First-principles data

According to rMGGAC, a 2D sheet of AsP (space group P2/m, monoclinic) (3 ML) has a work function of 4.32 eV.

At the DFT-PBEsol level, Al on the Ge site (Al<sub>Ge</sub>) (next to 4 S, 1 Se and 1 Te) in Ge<sub>6</sub>S<sub>3</sub>Se<sub>2</sub>Te (space group Cm, monoclinic) (doped with 8.33% aluminum) shows a computed occupied-unoccupied gap of 0.000 eV.